* CoCuGa3 in P3m1, (11-20) surface: RPBE barrier to splitting gaseous H2 in RPBE 0.21 eV, barrier to splitting adsorbed H2 in RPBE 0.08 eV, adsorption energy of whole H2 in RPBE -0.21 eV, energy of H2's fragments side by side in RPBE -0.28 eV